First-principles data

formula  system  functional  remark  transition-state destabilisation relative to the clean surface, both energies referenced to the gas (positive = less stable) [eV]
surface reaction BH$_{3}$(ads) + F(ads) → BH$_{2}$(ads) + HF(ads) on Mo(110) bearing 10.7 preadsorbed F per nm²  surface cell area 1.12 nm²  RPBE//rev-vdW-DF2  the layer has a lower arrangement that the search missed; the layer rearranges into a higher form than its reference, and a lower one may exist  0.82
reaction Ru(tmm)(CO)3* → Ru(CO)3* + tmm* on Ru(0001) precovered with 5.0 O per nm²  1.59 nm² cell, tmm: trimethylenemethane  RPBE//rev-vdW-DF2  DFT didn't follow the whole path; the clean surface's value is doubtful; it binds differently on the clean surface  1.12
the reaction RhCl(PF3)2* + H* → Rh(PF3)2* + HCl* on Rh(111) precovered with 12.7 H per nm²  1.57 nm² cell  r2SCAN+rVV10//rev-vdW-DF2  the same calculation in rev-vdW-DF2 missed its lab check on clean surfaces' barriers; the slab's lower magnetic state isn't used; the clean surface's cell may differ in width; the clean surface's value is doubtful  0.31
reaction AlH3(N(CH3)3)* → AlH2(N(CH3)3)* + H* on Al/Ni-terminated NiAl(110) precovered with 1.8 (Cp) per nm²  surface cell area 1.64 nm²  RPBE//rev-vdW-DF2  the clean surface's cell may differ in width  0.32